{"formula": "ScHfGa6", "sg": "P4/mmm, no. 123", "case": "Vac_Ga⁰ (next to 8 Ga and 4 Sc), 32-atom host supercell", "xc": "r2SCAN+SOC", "density of states within about 0.4 eV of the Fermi level [states/eV per atom]": 0.316}
{"formula": "ZrTi2Al5", "sg": "C2/m, no. 12", "xc": "HSE12", "density of states within about 0.4 eV of the Fermi level [states/eV per atom]": 0.336}